Crystal, Theory, Remark, "Reaction energy E_rxn, non-interacting separate adsorbates [eV]"
reaction cyclo[CH(CH(CH3)2)CH2CH2CH(CH3)CH2CH2]* → cyclo[C(CH(CH3)2)CH2CH2CH(CH3)CH2CH2]* + H* on Ru(10-11), optB88-vdW//rev-vdW-DF2, not checked against measurements, 0.30